Mo3 Ti1 (P2_1/m, monoclinic), (010) surface plane, 6.6 Å thin film by vdW-DF2 => vacuum work function 4.83 eV